Simulation summary

crystal	case	functional	remark	Gibbs energy rise at 25 °C (between the two points that set ωB97M-V's barrier) [kJ/mol]
the aqueous cleavage of the Si-O bond of Si(CH3)2(OH)-OSiH3 (a cluster model of a low-k organosilicate) by HF with H3O⁺	3 further explicit waters, etchant at 1 mol/L, its parts already together, direct path with no adduct	B3LYP-D4/C-PCM	this method missed its lab check	93.0
NH3-facilitated splitting of the Si–N linkage of Si(NH2)3-NH2 (a molecular model of silicon nitride) by water in aqueous media	microsolvated by 3 extra waters, 1 mol/L etchant, associative route	B3LYP-D4/C-PCM	this method missed its lab check; ωB97M-V's Si-N barriers are far below those from measured etch rates	75.5
aqueous-phase Cl2 oxidation of the Si(SiH3)F2-SiH3 cluster model of Si at its Si-Si bond	microsolvated by 3 additional H2O, c(etchant) = 1 mol/L, oxidation in multiple steps	B3LYP-D4/C-PCM	this method missed its lab check	69.8
aqueous cleavage of the Si-Si bond of SiF-Si under the dimer of a nine-atom cage cut from Si(100) and capped with H (a cluster model of silicon) by HF	microsolvated by 3 extra waters, 1 mol/L etchant, associative route	B3LYP-D4/C-PCM	this method missed its lab check	104.3
aqueous oxidation of the Si-B bond of SiH2(OH)-BH3⁻ (a cluster model of boron-doped silicon) by H2O2	oxidation by a one-step mechanism, 1 mol dm⁻³ etchant, 3 explicit water molecules added	B3LYP-D4/C-PCM	this method missed its lab check; B3LYP-D4 and ωB97M-V disagree, so the saddle may be misplaced	111.4
the aqueous cleavage of the Zn-O bond of Zn(OH)(H2O)2-OGa(OH)2(H2O) (a cluster model of an oxide of In, Ga, Zn or Sn, such as IGZO or ITO) by OH⁻	3 further explicit waters, etchant at 1 mol/L, hydrolysis	B3LYP-D4/C-PCM	this method missed its lab check; the metal has fewer neighbors than in many solids, so may react far more easily than its film; the metal may hold too few waters; ωB97M-V's barriers on metals are below measured ones; forms with a further bridge, which can be much lower, were left out	36.2
aqueous cleavage of the Si-O bond of Si(CH3)3-OSi(OH)3 (a cluster model of a silylated oxide or low-k film) by H3PO4	3 additional explicit water molecules, 1 M etchant, direct pathway without adduct formation	B3LYP-D4/C-PCM	this method missed its lab check	111.0
the aqueous oxidation of the Si-H bond of Si(SiH3)3-H (a cluster model of silicon) by ClO⁻	3 further explicit waters, etchant at 1 mol/L, multistep oxidation	B3LYP-D4/C-PCM	this method missed its lab check	83.4
Ge-Ge bond breaking by HF in aqueous germanium etching (cluster model GeH(OH)2-GeH3)	microsolvated by 3 extra waters, 1 mol/L etchant, associative route	B3LYP-D4/C-PCM	this method missed its lab check; ωB97M-V's barriers for Ge and SiGe are far above those from measured etch rates	154.0
the aqueous cleavage of the Hf-O bond of Hf(OH)3-OSi(OH)3 (a cluster model of a silicate of Hf) by HF with H3O⁺	3 further explicit waters, etchant at 1 mol/L, its parts already together, a path on which the metal first binds the new group	B3LYP-D4/C-PCM	this method missed its lab check; the metal has fewer neighbors than in many solids, so may react far more easily than its film; the metal may hold too few waters; ωB97M-V's barriers on metals are below measured ones; forms with a further bridge, which can be much lower, were left out	77.4
breaking of the silicon-silicon bond in SiH2(SiH3)-SiH3 (a molecular model of silicon) by the NH2O⁻ ion in water	microsolvated by 3 extra waters, 1 mol/L etchant, associative route	B3LYP-D4/C-PCM	this method missed its lab check	76.1
splitting of Ge(GeH3)(SiH3)(OH)-GeH3 (a cluster standing in for SiGe) at its Ge-Ge bond by HF in water	3 additional explicit water molecules, 1 M etchant, direct pathway without adduct formation	B3LYP-D4/C-PCM	this method missed its lab check; ωB97M-V's barriers for Ge and SiGe are far above those from measured etch rates	137.6
the aqueous cleavage of the Ge-Ge bond of Ge(GeH3)F2-GeH3 (a cluster model of germanium) by F⁻	3 further explicit waters, etchant at 1 mol/L, associative path	B3LYP-D4/C-PCM	this method missed its lab check; B3LYP-D4 and ωB97M-V disagree, so the saddle may be misplaced; ωB97M-V's barriers for Ge and SiGe are far above those from measured etch rates	155.6
the aqueous cleavage of the Si-O bond of Si(CH3)3-OSiH3 (a cluster model of a low-k organosilicate) by NH2O⁻	3 further explicit waters, etchant at 1 mol/L, associative path	B3LYP-D4/C-PCM	this method missed its lab check	72.4
the aqueous cleavage of the Si-C bond of Si(OH)3-CH2SiH3 (a cluster model of SiC or SiCO) by F⁻	3 further explicit waters, etchant at 1 mol/L, associative path	B3LYP-D4/C-PCM	this method missed its lab check	160.4
Si–N bond cleavage by F⁻ in the silicon nitride cluster model Si(OH)3-N(SiH3)2 in aqueous solution	microsolvated by 3 extra waters, 1 mol/L etchant, associative route	B3LYP-D4/C-PCM	this method missed its lab check; ωB97M-V's Si-N barriers are far below those from measured etch rates	93.6
reaction in which HO2⁻ in water oxidizes the silicon–silicon bond of the Si model cluster SiH2(OH)-SiH2F	microsolvated by 3 additional H2O, c(etchant) = 1 mol/L, oxidation in multiple steps	B3LYP-D4/C-PCM	this method missed its lab check	24.0
cleavage of the Sn–O bond by H2O2 (O–O bond retained) in water for the Sn(OH)3-OSn(OH)3 cluster model of SnO2	with 3 extra explicit water molecules and 1 M etchant, route where the new group first attaches to the metal	B3LYP-D4/C-PCM	this method missed its lab check; the metal has fewer neighbors than in many solids, so may react far more easily than its film; the metal may hold too few waters; ωB97M-V's barriers on metals are below measured ones; forms with a further bridge, which can be much lower, were left out	40.9
aqueous cleavage of the Si-Si bond of Si(OH)-Si across the dimer of a nine-atom cage cut from Si(100) and capped with H (a cluster model of silicon) by F⁻	microsolvated by 3 extra waters, 1 mol/L etchant, associative route	B3LYP-D4/C-PCM	this method missed its lab check	75.2
OH⁻ attack on SiCl(OH)2-Cl in water leading to Si–Cl cleavage	3 additional explicit water molecules, 1 M etchant, direct pathway without adduct formation	B3LYP-D4/C-PCM	this method missed its lab check	60.3
aqueous cleavage of the Al-N bond of [Al(OH)3-NH2]⁻ (a cluster model of AlN in an alkali) by water	hydrolysis in pure water, 3 additional explicit water molecules	B3LYP-D4/C-PCM	this method missed its lab check; the metal has fewer neighbors than in many solids, so may react far more easily than its film; the metal may hold too few waters; ωB97M-V's barriers on metals are below measured ones	3.3
aqueous cleavage of the Hf-O bond of Hf(OH)3-OSi(OH)3 (a cluster model of a silicate of Hf) by water	hydrolysis in pure water, 3 additional explicit water molecules	B3LYP-D4/C-PCM	this method missed its lab check; the metal has fewer neighbors than in many solids, so may react far more easily than its film; the metal may hold too few waters; ωB97M-V's barriers on metals are below measured ones; forms with a further bridge, which can be much lower, were left out	45.0
Si–Ge bond oxidation in SiH2(OH)-Ge(SiH3)3 (SiGe model cluster) by aqueous HO2⁻	microsolvated by 3 additional H2O, c(etchant) = 1 mol/L, oxidation in multiple steps	B3LYP-D4/C-PCM	this method missed its lab check; ωB97M-V's barriers for Ge and SiGe are far above those from measured etch rates	42.0
Si–N bond cleavage by F⁻ in the silicon nitride cluster model Si(NH2)F2-NH2 in aqueous solution	microsolvated by 3 extra waters, 1 mol/L etchant, associative route	B3LYP-D4/C-PCM	this method missed its lab check; ωB97M-V's Si-N barriers are far below those from measured etch rates	54.6
Ta–O bond cleavage in TaO(OH)2-OTaO(OH)2 (a cluster model of Ta2O5) by H2PO4⁻ in aqueous solution	with 3 extra explicit water molecules and 1 M etchant, route where the new group first attaches to the metal	B3LYP-D4/C-PCM	this method missed its lab check; rough, as its top isn't a saddle; the metal has fewer neighbors than in many solids, so may react far more easily than its film; the metal may hold too few waters; ωB97M-V's barriers on metals are below measured ones; forms with a further bridge, which can be much lower, were left out	46.8
Si–O bond cleavage in Si(OSiH3)(OH)2-OSiH3 (a cluster model of SiO2) by H2PO4⁻ in aqueous solution	microsolvated by 3 extra waters, 1 mol/L etchant, associative route	B3LYP-D4/C-PCM	this method missed its lab check	59.8
Si–O bond cleavage in Si(OH)3-OSiH3 (a cluster model of SiO2) by H3PO4 together with H3O⁺ in aqueous solution	associative route in 1 M pre-associated etchant with 3 extra explicit solvent waters	B3LYP-D4/C-PCM	this method missed its lab check; a lower path may exist	63.0
aqueous etch step in which HF2⁻ breaks the Si-N bond of Si(NH2)2-NH in silicon nitride modeled as the ring cluster Si(NH2)2NH(SiH2NH)2	microsolvated by 3 extra waters, 1 mol/L etchant, associative route	B3LYP-D4/C-PCM	this method missed its lab check; ωB97M-V's Si-N barriers are far below those from measured etch rates	54.2
Si–O bond cleavage in Si(OH)2F-OSi(OH)3 (a cluster model of SiO2) by OH⁻ in aqueous solution	microsolvated by 3 extra waters, 1 mol/L etchant, associative route	B3LYP-D4/C-PCM	this method missed its lab check	36.7
rupture of the Al–O linkage in [Al(OH)3-OSi(OH)3]⁻, a cluster model of aluminum silicate, on reaction with OH⁻ under aqueous conditions	hydrolysis in 1 M etchant with 3 extra explicit solvent waters	B3LYP-D4/C-PCM	this method missed its lab check; continuum solvation is poor at so high a charge; the metal has fewer neighbors than in many solids, so may react far more easily than its film; the metal may hold too few waters; ωB97M-V's barriers on metals are below measured ones; forms with a further bridge, which can be much lower, were left out	51.6
aqueous cleavage of the Zn-O bond of Zn(OH)(H2O)2-OSn(OH)3 (a cluster model of an oxide of In, Ga, Zn or Sn, such as IGZO or ITO) by acid hydrolysis with H3O⁺	hydrolysis in 1 M etchant with 3 extra explicit solvent waters	B3LYP-D4/C-PCM	this method missed its lab check; a structure keeps a stray imaginary mode; the metal has fewer neighbors than in many solids, so may react far more easily than its film; the metal may hold too few waters; ωB97M-V's barriers on metals are below measured ones; forms with a further bridge, which can be much lower, were left out	32.8
aqueous cleavage of the Ge-H bond of GeH(GeH3)2-H (a cluster model of germanium) by HF with H3O⁺	3 more waters included explicitly, 1 mol dm⁻³ etchant with its components already associated, proceeds directly with no adduct	B3LYP-D4/C-PCM	this method missed its lab check; ωB97M-V's barriers for Ge and SiGe are far above those from measured etch rates	129.9